Relaxed structures from a DFT study of a free-standing (100) film of 6 cation layers cut from polar orthorhombic (Pca21) HfO2; polar axis c, 1×2 cell, bare, doped with 1 Ce for Hf per 51 Å² cell

They can include metastable forms, forms that only their symmetry keeps from distorting, and reference structures, such as a clean host or a free molecule. Many lattices were held, and may come from another functional. Learned potentials proposed many of the starting structures, and made any amorphous part.

A film (1 Ce, 23 Hf and 48 O atoms), relaxed in r2SCAN+rVV10:
72
Lattice="5.0147 0 0 0 10.0762 0 0 0 29.4" pbc="T T F"
O 2.491 2.385 6.997
O 2.498 7.435 6.997
O 0.041 0.042 7.191
O 0.045 5.085 7.177
Hf 1.307 3.671 7.925
Hf 1.31 8.709 7.934
Hf 3.731 1.218 8.11
Hf 3.737 6.258 8.103
O 4.806 2.772 8.798
O 4.814 7.808 8.812
O 2.424 4.934 9.026
O 2.418 9.973 9.048
O 2.397 2.43 9.585
O 2.402 7.47 9.582
O 4.776 0.334 9.911
O 4.783 5.365 9.892
Hf 3.716 3.695 10.507
Hf 3.715 8.733 10.516
Hf 1.329 1.193 10.828
Hf 1.326 6.233 10.815
O 0.322 2.916 11.415
O 0.319 7.954 11.432
O 2.68 4.957 11.782
O 2.683 9.994 11.812
O 2.701 7.487 12.148
O 2.698 2.443 12.157
O 0.33 0.422 12.583
O 0.328 5.453 12.556
Hf 1.348 3.695 13.138
Hf 1.356 8.737 13.147
Hf 3.695 1.184 13.474
Hf 3.707 6.225 13.451
O 4.711 2.941 14.03
O 4.722 7.986 14.06
O 2.362 4.963 14.436
O 2.349 9.997 14.496
O 2.346 7.489 14.746
O 2.339 2.439 14.773
O 4.711 0.432 15.214
O 4.724 5.459 15.172
Hf 3.711 3.701 15.761
Hf 3.708 8.743 15.773
Hf 1.333 1.181 16.122
Hf 1.35 6.218 16.069
O 0.336 2.923 16.679
O 0.309 7.949 16.732
O 2.673 4.954 17.017
O 2.697 10.017 17.134
O 2.731 7.498 17.346
O 2.721 2.449 17.411
O 0.249 0.371 17.847
O 0.299 5.378 17.757
Hf 1.385 3.741 18.358
Hf 1.415 8.778 18.415
Hf 3.831 6.362 18.684
Hf 3.648 1.179 18.785
O 4.879 2.782 19.408
O 2.393 5.156 19.534
O 0.194 7.647 19.469
O 2.101 0.136 19.75
O 2.706 7.685 19.971
O 2.376 2.672 20.057
O 4.736 5.43 20.495
O 4.501 0.365 20.555
Hf 1.383 6.43 20.977
Hf 0.889 1.675 21.088
Hf 3.551 3.989 21.136
Ce 3.026 9.196 21.685
O 4.797 2.873 22.162
O 2.327 5.12 22.151
O 1.367 7.999 22.216
O 2.065 0.778 22.403

A film (1 Ce, 23 Hf and 48 O atoms), relaxed in r2SCAN+rVV10:
72
Lattice="5.0147 0 0 0 10.0762 0 0 0 29.3" pbc="T T F"
O 2.478 2.442 6.979
O 2.478 7.481 6.979
O 0.027 0.097 7.168
O 0.027 5.135 7.167
Hf 1.292 3.722 7.911
Hf 1.292 8.761 7.912
Hf 3.717 1.272 8.09
Hf 3.718 6.31 8.09
O 4.793 2.824 8.787
O 4.794 7.862 8.788
O 2.405 4.985 9.018
O 2.405 10.024 9.02
O 2.383 2.482 9.565
O 2.383 7.52 9.566
O 4.762 0.385 9.887
O 4.761 5.422 9.886
Hf 3.696 3.749 10.494
Hf 3.697 8.787 10.494
Hf 1.31 1.249 10.806
Hf 1.308 6.288 10.805
O 0.303 2.972 11.403
O 0.304 8.012 11.404
O 2.662 5.011 11.78
O 2.665 10.049 11.781
O 2.679 2.5 12.135
O 2.679 7.538 12.135
O 0.313 0.478 12.558
O 0.31 5.516 12.556
Hf 1.331 3.755 13.124
Hf 1.333 8.792 13.126
Hf 3.685 1.245 13.446
Hf 3.682 6.282 13.447
O 4.689 3.011 14.016
O 4.692 8.047 14.016
O 2.333 10.06 14.45
O 2.329 5.022 14.45
O 2.326 2.504 14.742
O 2.329 7.541 14.746
O 4.692 0.493 15.191
O 4.689 5.533 15.186
Hf 3.679 3.763 15.752
Hf 3.686 8.803 15.751
Hf 1.335 1.238 16.071
Hf 1.321 6.282 16.078
O 0.313 2.996 16.645
O 0.318 8.052 16.651
O 2.673 5.027 17.059
O 2.682 10.068 17.063
O 2.682 2.496 17.391
O 2.676 7.553 17.405
O 0.32 0.49 17.825
O 0.296 5.485 17.792
Hf 1.307 3.738 18.385
Hf 1.346 8.848 18.399
Hf 3.701 1.265 18.733
Hf 3.691 6.277 18.672
O 4.714 2.978 19.336
O 4.824 7.919 19.315
O 2.318 5.053 19.601
O 2.469 10.011 19.651
O 2.325 2.52 20.101
O 2.439 7.512 20.149
O 4.826 0.341 20.438
O 4.699 5.424 20.433
Hf 3.589 3.869 21.041
Hf 3.777 8.81 21.045
Hf 1.249 6.295 21.23
Ce 1.28 1.262 21.654
O 0.097 7.726 22.054
O 4.694 2.648 22.16
O 2.315 4.944 22.2
O 2.604 9.869 22.321

A film (1 Ce, 23 Hf and 48 O atoms), relaxed in r2SCAN+rVV10:
72
Lattice="5.0147 0 0 0 10.0762 0 0 0 29.4" pbc="T T F"
O 2.48 2.408 7.025
O 2.484 7.452 7.024
O 0.03 0.064 7.218
O 0.032 5.104 7.21
Hf 1.295 3.691 7.957
Hf 1.297 8.729 7.96
Hf 3.719 1.239 8.138
Hf 3.723 6.278 8.134
O 4.794 2.792 8.828
O 4.799 7.829 8.835
O 2.41 4.954 9.062
O 2.406 9.993 9.073
O 2.385 2.45 9.612
O 2.388 7.489 9.609
O 4.763 0.354 9.938
O 4.767 5.388 9.928
Hf 3.704 3.714 10.538
Hf 3.703 8.752 10.542
Hf 1.316 6.251 10.846
Hf 1.317 1.212 10.854
O 0.311 2.937 11.444
O 0.31 7.975 11.451
O 2.67 4.975 11.82
O 2.672 10.012 11.835
O 2.685 2.461 12.182
O 2.687 7.502 12.176
O 0.319 0.442 12.608
O 0.319 5.477 12.594
Hf 1.337 3.715 13.167
Hf 1.34 8.755 13.172
Hf 3.687 1.204 13.498
Hf 3.692 6.245 13.485
O 4.695 2.969 14.055
O 4.701 8.01 14.068
O 2.342 4.982 14.482
O 2.334 10.02 14.511
O 2.331 2.461 14.795
O 2.337 7.505 14.78
O 4.695 0.458 15.241
O 4.703 5.486 15.216
Hf 3.693 3.723 15.789
Hf 3.689 8.765 15.802
Hf 1.334 1.195 16.136
Hf 1.336 6.242 16.103
O 0.327 2.962 16.69
O 0.312 7.992 16.708
O 2.687 4.992 17.08
O 2.687 10.026 17.137
O 2.686 7.513 17.415
O 2.697 2.467 17.452
O 0.317 5.456 17.826
O 0.296 0.413 17.861
Hf 1.341 3.742 18.41
Hf 1.338 8.764 18.46
Hf 3.723 6.291 18.712
Hf 3.686 1.189 18.768
O 4.846 2.831 19.4
O 4.808 7.903 19.4
O 2.405 5.009 19.638
O 2.285 0.011 19.723
O 2.389 7.498 20.099
O 2.435 2.534 20.159
O 4.784 5.354 20.424
O 4.688 0.372 20.513
Hf 3.712 3.833 21.129
Hf 1.196 1.383 21.247
Hf 1.326 6.217 21.232
Ce 3.646 8.845 21.457
O 0.029 2.755 22.121
O 2.526 5.029 22.244
O 0.288 7.652 22.179
O 2.314 0.231 22.376

A film (1 Ce, 23 Hf and 48 O atoms), relaxed in r2SCAN+rVV10:
72
Lattice="5.0147 0 0 0 10.0762 0 0 0 29.3" pbc="T T F"
O 2.473 2.447 6.98
O 2.476 7.486 6.982
O 0.023 0.103 7.173
O 0.025 5.142 7.173
Hf 1.289 3.727 7.916
Hf 1.29 8.766 7.915
Hf 3.712 1.277 8.093
Hf 3.714 6.316 8.094
O 4.786 2.831 8.787
O 4.79 7.869 8.788
O 2.4 4.992 9.027
O 2.398 10.03 9.027
O 2.376 2.489 9.564
O 2.382 7.526 9.567
O 4.753 0.394 9.893
O 4.758 5.43 9.894
Hf 3.693 3.752 10.496
Hf 3.698 8.789 10.498
Hf 1.31 1.251 10.807
Hf 1.314 6.288 10.808
O 0.302 2.977 11.402
O 0.313 8.02 11.399
O 2.666 5.011 11.791
O 2.665 10.05 11.787
O 2.673 2.5 12.128
O 2.687 7.537 12.135
O 0.315 0.484 12.564
O 0.319 5.526 12.56
Hf 1.325 3.754 13.126
Hf 1.337 8.793 13.122
Hf 3.679 1.249 13.443
Hf 3.689 6.278 13.455
O 4.663 3.028 13.999
O 4.696 8.049 14.011
O 2.328 5.022 14.464
O 2.327 10.062 14.46
O 2.297 2.502 14.723
O 2.339 7.548 14.739
O 4.675 0.511 15.197
O 4.696 5.533 15.196
Hf 3.659 3.747 15.75
Hf 3.69 8.812 15.745
Hf 1.342 1.23 16.079
Hf 1.343 6.293 16.064
O 0.304 2.992 16.611
O 0.344 8.105 16.622
O 2.728 5.054 17.083
O 2.665 10.024 17.091
O 2.735 2.43 17.346
O 2.677 7.543 17.414
O 0.316 0.491 17.841
O 0.33 5.68 17.798
Hf 1.31 8.803 18.401
Ce 1.273 3.781 18.527
Hf 3.669 1.175 18.726
Hf 3.702 6.333 18.716
O 4.716 8.008 19.321
O 4.581 2.867 19.392
O 2.335 10.043 19.684
O 2.519 5.065 19.769
O 2.357 7.532 20.18
O 2.363 2.452 20.365
O 4.937 5.238 20.413
O 4.752 0.315 20.479
Hf 3.691 8.821 21.138
Hf 3.729 3.782 21.209
Hf 1.329 6.236 21.349
Hf 1.263 1.155 21.397
O 4.998 7.605 22.035
O 0.019 2.591 22.132
O 2.523 4.992 22.32
O 2.445 9.92 22.296

A film (1 Ce, 23 Hf and 48 O atoms), relaxed in r2SCAN+rVV10:
72
Lattice="5.0147 0 0 0 10.0762 0 0 0 29.4" pbc="T T F"
O 2.481 2.426 7.019
O 2.48 7.465 7.019
O 0.03 0.079 7.207
O 0.03 5.118 7.205
Hf 1.295 3.706 7.951
Hf 1.294 8.743 7.953
Hf 3.72 1.254 8.129
Hf 3.721 6.293 8.128
O 4.797 2.805 8.826
O 4.794 7.845 8.829
O 2.409 4.969 9.056
O 2.408 10.007 9.059
O 2.388 2.465 9.607
O 2.382 7.505 9.605
O 4.765 0.365 9.926
O 4.766 5.403 9.923
Hf 3.703 3.731 10.533
Hf 3.697 8.77 10.534
Hf 1.312 1.232 10.844
Hf 1.312 6.269 10.843
O 0.311 2.956 11.442
O 0.299 7.986 11.45
O 2.666 4.993 11.813
O 2.663 10.03 11.819
O 2.687 2.481 12.18
O 2.679 7.52 12.174
O 0.309 0.455 12.592
O 0.311 5.493 12.594
Hf 1.343 3.74 13.163
Hf 1.328 8.774 13.164
Hf 3.69 1.223 13.49
Hf 3.69 6.27 13.485
O 4.718 2.973 14.061
O 4.69 8.031 14.075
O 2.342 5.01 14.476
O 2.325 10.052 14.484
O 2.348 2.491 14.793
O 2.308 7.534 14.773
O 4.697 0.466 15.238
O 4.697 5.503 15.228
Hf 3.709 3.735 15.795
Hf 3.648 8.794 15.795
Hf 1.326 1.253 16.115
Hf 1.337 6.253 16.106
O 0.333 2.991 16.706
O 0.175 7.937 16.78
O 2.662 0.001 17.109
O 2.688 4.978 17.065
O 2.553 7.598 17.381
O 2.697 2.478 17.483
O 0.29 0.481 17.85
O 0.441 5.442 17.851
Hf 1.303 8.886 18.433
Hf 1.373 3.735 18.484
Hf 3.707 1.252 18.816
Ce 3.759 6.334 18.758
O 4.787 2.929 19.394
O 4.793 8.129 19.481
O 2.371 10.056 19.715
O 2.381 4.962 19.787
O 2.443 2.467 20.267
O 2.396 7.552 20.37
O 4.754 0.401 20.55
O 4.872 5.33 20.602
Hf 3.74 3.813 21.235
Hf 3.726 8.878 21.254
Hf 1.295 1.249 21.391
Hf 1.332 6.262 21.48
O 0.071 2.664 22.159
O 0.018 7.677 22.171
O 2.469 10.053 22.339
O 2.543 4.979 22.381

A film (1 Ce, 23 Hf and 48 O atoms), relaxed in r2SCAN+rVV10:
72
Lattice="5.0147 0 0 0 10.0762 0 0 0 29.6" pbc="T T F"
O 4.84 1.084 7.02
O 4.84 6.124 7.026
O 2.301 3.412 7.248
O 2.3 8.447 7.255
Hf 1.08 4.887 7.932
Hf 1.077 9.925 7.93
Hf 3.62 2.226 8.164
Hf 3.619 7.262 8.171
O 4.856 3.663 8.785
O 4.855 8.701 8.788
O 2.526 0.685 9.091
O 2.526 5.723 9.095
O 0.035 1.038 9.635
O 0.036 6.076 9.642
O 2.716 3.063 9.993
O 2.717 8.098 10.005
Hf 3.933 4.61 10.543
Hf 3.933 9.651 10.541
Hf 1.435 1.837 10.913
Hf 1.435 6.872 10.922
O 0.2 3.367 11.434
O 0.198 8.404 11.436
O 2.491 0.282 11.862
O 2.494 5.321 11.865
O 4.979 0.714 12.256
O 4.979 5.749 12.266
O 2.278 2.674 12.691
O 2.269 7.703 12.716
Hf 1.044 4.225 13.207
Hf 1.033 9.262 13.202
Hf 3.548 1.422 13.597
Hf 3.549 6.448 13.61
O 4.78 2.97 14.096
O 4.779 8 14.103
O 2.482 4.915 14.564
O 2.477 9.956 14.558
O 5.003 0.306 14.914
O 0.004 5.35 14.926
O 2.687 2.284 15.344
O 2.719 7.295 15.392
Hf 3.946 3.814 15.882
Hf 3.941 8.842 15.877
Hf 1.454 0.988 16.241
Hf 1.432 6.046 16.292
O 0.177 2.517 16.764
O 0.215 7.625 16.801
O 2.559 4.578 17.227
O 2.504 9.518 17.21
O 4.988 5.026 17.616
O 5.011 10.01 17.656
O 2.42 1.831 17.918
O 2.287 6.931 18.075
Hf 1.069 8.464 18.582
Ce 1.121 3.358 18.691
Hf 3.577 0.615 18.97
Hf 3.608 5.768 18.979
O 4.678 2.16 19.648
O 4.809 7.272 19.566
O 2.417 9.31 19.876
O 2.542 4.368 19.984
O 4.942 9.649 20.444
O 2.452 1.755 20.65
O 4.975 4.604 20.588
O 2.613 6.742 20.755
Hf 3.792 3.094 21.424
Hf 3.844 8.154 21.397
Hf 1.329 0.472 21.594
Hf 1.387 5.524 21.662
O 0.056 1.854 22.34
O 0.15 6.992 22.336
O 2.626 9.344 22.491
O 2.572 4.226 22.58

A film (1 Ce, 23 Hf and 48 O atoms), relaxed in r2SCAN+rVV10:
72
Lattice="5.0147 0 0 0 10.0762 0 0 0 29.3" pbc="T T F"
O 2.501 2.404 6.98
O 2.501 7.425 6.982
O 0.04 0.049 7.167
O 0.037 5.079 7.181
Hf 1.304 3.67 7.921
Hf 1.307 8.71 7.903
Hf 3.736 1.228 8.091
Hf 3.733 6.259 8.099
O 4.816 2.771 8.83
O 4.821 7.804 8.801
O 2.423 4.936 9.013
O 2.424 9.976 8.982
O 2.383 2.443 9.559
O 2.398 7.469 9.573
O 4.768 0.33 9.89
O 4.782 5.37 9.918
Hf 3.668 3.726 10.508
Hf 3.711 8.734 10.492
Hf 1.298 1.225 10.796
Hf 1.303 6.286 10.835
O 0.31 7.987 11.44
O 0.166 2.856 11.516
O 2.659 9.993 11.711
O 2.656 5.01 11.804
O 2.553 2.548 12.089
O 2.696 7.51 12.174
O 0.454 0.416 12.575
O 0.311 5.538 12.6
Hf 1.322 3.812 13.173
Hf 1.364 8.746 13.182
Ce 3.736 1.281 13.432
Hf 3.687 6.288 13.521
O 4.678 3.206 14.122
O 4.684 8.081 14.062
O 2.314 5.044 14.512
O 2.27 10.01 14.594
O 2.28 2.555 14.836
O 2.341 7.524 14.811
O 4.709 0.484 15.32
O 4.655 5.612 15.293
Hf 3.672 8.803 15.838
Hf 3.668 3.804 15.857
Hf 1.355 1.239 16.178
Hf 1.317 6.306 16.163
O 0.292 3.008 16.734
O 0.326 8.071 16.727
O 2.653 5.046 17.152
O 2.714 10.074 17.176
O 2.659 2.513 17.509
O 2.667 7.551 17.498
O 0.335 0.489 17.914
O 0.284 5.507 17.882
Hf 1.294 3.784 18.477
Hf 1.315 8.827 18.493
Hf 3.701 1.247 18.798
Hf 3.687 6.288 18.799
O 4.751 2.93 19.407
O 4.759 7.961 19.398
O 2.368 5.019 19.72
O 2.39 10.056 19.735
O 2.4 2.482 20.272
O 2.401 7.524 20.266
O 4.795 0.323 20.51
O 4.778 5.367 20.504
Hf 3.712 3.807 21.2
Hf 3.715 8.849 21.203
Hf 1.293 1.22 21.385
Hf 1.286 6.257 21.373
O 0.023 2.634 22.122
O 0.027 7.673 22.12
O 2.469 4.978 22.309
O 2.479 10.016 22.32

A film (1 Ce, 23 Hf and 48 O atoms), relaxed in r2SCAN+rVV10:
72
Lattice="5.0147 0 0 0 10.0762 0 0 0 29.3" pbc="T T F"
O 2.493 2.402 6.981
O 2.508 7.458 6.982
O 0.045 0.059 7.174
O 0.054 5.108 7.162
Hf 1.31 3.689 7.909
Hf 1.315 8.728 7.918
Hf 3.736 1.237 8.092
Hf 3.745 6.278 8.088
O 4.805 2.794 8.783
O 4.824 7.823 8.808
O 2.438 4.949 8.998
O 2.428 9.989 9.025
O 2.392 2.449 9.571
O 2.407 7.487 9.569
O 4.786 0.35 9.891
O 4.794 5.381 9.881
Hf 3.708 3.721 10.488
Hf 3.718 8.758 10.501
Hf 1.324 1.219 10.817
Hf 1.32 6.269 10.808
O 0.3 2.927 11.412
O 0.317 7.982 11.439
O 2.674 4.99 11.754
O 2.686 10.029 11.783
O 2.687 2.475 12.146
O 2.713 7.523 12.131
O 0.324 0.443 12.58
O 0.329 5.478 12.56
Hf 1.335 3.717 13.126
Hf 1.381 8.781 13.138
Hf 3.706 6.257 13.437
Hf 3.709 1.25 13.465
O 4.706 2.987 14.046
O 4.85 7.939 14.129
O 2.357 4.969 14.395
O 2.361 10.068 14.474
O 2.472 7.594 14.696
O 2.334 2.482 14.779
O 4.717 0.512 15.218
O 4.58 5.469 15.199
Hf 3.665 3.726 15.806
Hf 3.71 8.866 15.792
Hf 1.349 1.25 16.138
Ce 1.29 6.329 16.075
O 0.337 3.033 16.686
O 0.329 8.239 16.768
O 2.716 0.014 17.117
O 2.739 4.982 17.189
O 2.677 2.49 17.467
O 2.722 7.599 17.53
O 0.366 0.556 17.901
O 0.282 5.482 17.935
Hf 1.339 3.778 18.471
Hf 1.341 8.868 18.508
Hf 3.732 1.281 18.781
Hf 3.69 6.291 18.823
O 4.752 2.968 19.393
O 4.818 7.947 19.419
O 2.444 0.008 19.72
O 2.344 5.045 19.74
O 2.399 2.512 20.238
O 2.442 7.545 20.292
O 4.852 0.324 20.479
O 4.756 5.402 20.553
Hf 3.712 3.827 21.206
Hf 3.758 8.867 21.203
Hf 1.318 1.245 21.376
Hf 1.297 6.281 21.38
O 0.025 2.637 22.11
O 0.064 7.711 22.143
O 2.458 4.981 22.319
O 2.523 10.057 22.304

A film (1 Ce, 23 Hf and 48 O atoms), relaxed in r2SCAN+rVV10:
72
Lattice="5.0147 0 0 0 10.0762 0 0 0 29.5" pbc="T T F"
O 2.633 1.701 6.984
O 2.616 6.768 7.031
O 0.139 4.413 7.209
O 0.146 9.442 7.208
Hf 1.379 2.947 7.884
Hf 1.374 8.008 7.946
Hf 3.856 0.565 8.13
Hf 3.851 5.605 8.139
O 2.592 4.184 8.77
O 2.605 9.237 8.83
O 4.968 2.081 9.024
O 4.947 7.124 9.065
O 2.457 1.748 9.593
O 2.425 6.818 9.651
O 4.839 9.747 9.931
O 4.763 4.753 9.956
Hf 3.53 3.228 10.515
Hf 3.575 8.26 10.544
Hf 1.077 0.917 10.865
Hf 1.034 5.961 10.888
O 2.28 4.486 11.447
O 2.431 9.56 11.551
O 4.986 2.462 11.751
O 4.998 7.495 11.841
O 2.41 2.139 12.173
O 2.508 7.08 12.274
O 0.258 10.072 12.6
O 0.151 5.112 12.683
Hf 1.358 3.583 13.213
Hf 1.394 8.52 13.22
Ce 3.83 1.21 13.564
Hf 3.886 6.326 13.634
O 2.677 4.769 14.12
O 2.521 9.753 14.302
O 4.986 2.87 14.616
O 4.962 7.864 14.57
O 2.392 2.427 14.983
O 2.45 7.361 14.979
O 4.732 5.478 15.406
O 4.768 0.365 15.467
Hf 3.517 3.909 15.915
Hf 3.492 8.915 15.976
Hf 0.997 1.671 16.335
Hf 1.001 6.699 16.322
O 2.23 5.153 16.822
O 2.268 0.143 16.883
O 4.926 3.189 17.271
O 4.951 8.22 17.281
O 2.445 2.769 17.679
O 2.458 7.809 17.674
O 0.156 0.808 18.111
O 0.15 5.836 18.087
Hf 1.391 4.315 18.616
Hf 1.398 9.363 18.633
Hf 3.884 2.052 18.995
Hf 3.899 7.087 18.995
O 2.674 5.543 19.533
O 2.664 0.515 19.567
O 5.009 3.513 19.893
O 5.008 8.554 19.901
O 2.485 3.169 20.448
O 2.486 8.206 20.445
O 4.822 6.138 20.741
O 4.814 1.102 20.756
Hf 3.581 4.704 21.367
Hf 3.577 9.745 21.38
Hf 1.04 2.325 21.606
Hf 1.039 7.365 21.604
O 2.262 0.855 22.3
O 2.266 5.893 22.282
O 4.805 3.568 22.51
O 4.803 8.598 22.516
